First-principles data

formula, symmetry, system, functional, remark, result, experimental value
"slab model of the orthorhombic Pbcn HfO₂ (101) surface (free-standing, 8 cation layers)", -, "indices in the a, b, c = 4.9, 5.7, 5.2 Å setting, adsorbate-free", r2SCAN on r2SCAN+rVV10 geometries, not checked against measurements, surface energy σ (mean of both faces) 1.73 J/m²; energy with respect to the bulk monoclinic (P21/c) phase 642.7 meV per cation; parent bulk phase energy with the monoclinic (P21/c) bulk set to zero 92.7 meV per cation; absolute electrostatic potential energy difference between the vacuum regions on either side of the slab 0.00 eV, -
"slab model of the orthorhombic Pca21 Hf₀.₅Zr₀.₅O₂ (111) surface (free-standing, 6 cation layers)", -, "polar axis along [001], Hf and Zr ordered in alternate layers, 1×2 supercell, OH⁻ and H⁺ adsorbed on the positive and negative faces respectively, 2 of each per 91 Å²", r2SCAN on r2SCAN+rVV10 geometries, not checked against measurements, "surface energy σ (mean of both faces, relative to the crystal and free H2O at 0 K) 1.01 J/m²; energy with respect to the bulk monoclinic (P21/c) phase and isolated H₂O at 0 K 293.4 meV per cation; parent bulk phase energy with the monoclinic (P21/c) bulk set to zero 54.6 meV per cation; reaction energy ΔE per +/− charge pair deposited on the surfaces of the adsorbate-free slab, with H₂O as reactant (negative if downhill) -2.445 eV", -
MoSi2, -, "(2 1 -1) surface, C11b structure, unreconstructed, vicinal to (110), second lowest-energy edge termination in PBEsol at midway chemical potentials, whose least coordinated atom is Si with 5 neighbours, with 1 more Si atom per period than the crystal and its terraces would have", PBEsol, not checked against measurements, surface energy σ (chemical potentials midway between the pure elements' limits) 2.75 J/m², -
"substrate-free ZrO₂ film 2 cation layers thick, cut parallel to the (1̄11) plane of the monoclinic P21/c crystal", -, "per face and per 44 Å² cell: 4 O exchanged, each for 2 F", PBEsol on r2SCAN+rVV10 geometries, not checked against measurements; it may have no barrier to the lower form; only metastable, "surface energy σ (mean of both faces, relative to the crystal and free HF and H2O at 0 K) -0.89 J/m²; excess energy over the bulk monoclinic (P21/c) polymorph and free HF and H₂O molecules at 0 K -614.1 meV per cation; formation energy of the F-substituted slab from the clean slab and HF with loss of H₂O, per O replaced by 2 F (negative if favourable) -1.346 eV; absolute electrostatic potential energy difference between the vacuum regions on either side of the slab 0.05 eV", -
cubic Ag(110) surface, "Fm3̄m, No. 225", without surface reconstruction, r2SCAN+rVV10 on rescaled PBEsol geometries, not checked against measurements, surface energy σ 1.33 J/m², Ag (Fm-3m): mean surface energy = 1.14 J/m² (crystal-vapour)
freestanding anatase-phase (I41/amd) TiO₂ nanosheet with (110) faces and 4 cation layers, -, bare surfaces, PBEsol on r2SCAN+rVV10 geometries, not checked against measurements, surface energy σ (mean of both faces) 1.04 J/m²; absolute electrostatic potential energy difference between the vacuum regions on either side of the slab 0.00 eV, -
unsupported (0001) slab of corundum-type α-Ga₂O₃ (space group R3̄c) containing 6 cation layers, -, "indices in the a, b, c = 5.0, 5.0, 13.4 Å setting, adsorbate-free", one-shot HSE06 on r2SCAN+rVV10 orbitals and geometries, not checked against measurements, surface energy σ (mean of both faces) 1.06 J/m²; energy relative to the bulk β (C2/m) phase 311.4 meV per cation; energy of the crystal that it was cut from relative to the bulk β (C2/m) phase 72.4 meV per cation, -
orthorhombic NiSi(201) surface, "Pnma, No. 62", "outer planes as cut: Ni/Si/Si/Ni at depths of 0.0/0.4/0.6/1.0 Å, axes: 5.2 × 3.4 × 5.6 Å", r2SCAN+rVV10//rev-vdW-DF2, not checked against measurements, surface energy σ 2.52 J/m², -
"free-standing wz-AlN(0001) (bulk space group P6_3mc, thickness of 6 cation layers)", -, "(2×2) surface cell of 33 Å², F⁻ added to the positive face and H⁺ to the negative face, 3 of each", r2SCAN+rVV10, not checked against measurements, "surface energy σ (mean of both faces, relative to the crystal and free HF at 0 K) 0.03 J/m²; energy relative to bulk wurtzite (P63mc) and isolated HF at 0 K 5.7 meV per cation; reaction energy ΔE per +/− charge pair deposited on the surfaces of the adsorbate-free slab, with HF as reactant (negative if downhill) -5.505 eV", -
"free-standing wz-ZnO(112̄0) (bulk space group P6_3mc, thickness of 10 cation layers)", -, H₂O coverage of 3 per 29 Å² on each side, r2SCAN+rVV10, this method missed its lab check, "surface energy σ (mean of both faces, relative to the crystal and free H2O at 0 K) -0.55 J/m²; adsorption energy per H₂O relative to the bare film (negative if favorable) -1.149 eV", -